DFT results

## β-Ga₂O₃ in No. 12, lithium replacing gallium (Li_Ga), Ga site surrounded by 4 O atoms averaging 1.84 Å away, m_tot(q = -1) = 1 μB, m_tot(q = -2) = 0 μB, q = -2 not in its ground-state configuration
HSE06 results
remark: other motions may carry the capture; the carrier moves to other atoms on the way, and a lower barrier may exist; the host also self-traps holes; such barriers missed their lab check, and real ones can be far lower
Marcus capture barrier (hole capture at charge -2): 0.07 eV

## Si, carbon–gold complex (C_Si–Au_Si), net spin moment: 0 μB for charge +1, 1 μB for charge 0
r2SCAN results
remark: such barriers missed their lab check, and real ones can be far lower
Marcus capture barrier (electron capture at charge +1): 1.56 eV
classical capture barrier from the configuration-coordinate curves (hole capture at charge 0): 0.01 eV
Marcus capture barrier (hole capture at charge 0): 0.01 eV